Simulation summary

Q: What does PET-MAD-S 1.6+D3(BJ) (machine-learned potential) give for Ga3InP4 [P3m1]?
A: The energy of formation is -0.4 eV/atom.

Q: What does DFT (r2SCAN) give for Cr4FeMgO8 [Imm2] (remark: doubtful: it includes the strain energy of another functional's geometry)?
A: The energy of formation is -2.4 eV/atom.

Task: estimate the DFT-PBE result for NbTaZrN3 [C2/c].
Answer: energy of formation -1.2 eV/atom

Q: What does PET-MAD-S 1.6 (machine-learned potential) give for Al6CuIr [P-6m2]?
A: The energy of formation is -0.3 eV/atom.

Q: What does DFT-PBEsol give for InAg [R-3m]?
A: The energy of formation is 0.0 eV/atom.

Q: What does DFT-PBE give for Ni2SmSb2 [P4/nmm]?
A: The energy of formation is -0.6 eV/atom.

Task: estimate the DFT-PBEsol result for Pd6Ge2Si [P-62c] (remark: doubtful: it includes the strain energy of another functional's geometry).
Answer: energy of formation -0.6 eV/atom

Q: What does DFT-PBEsol give for AlNa5Se2S2 [P2_1]?
A: The energy of formation is -1.1 eV/atom.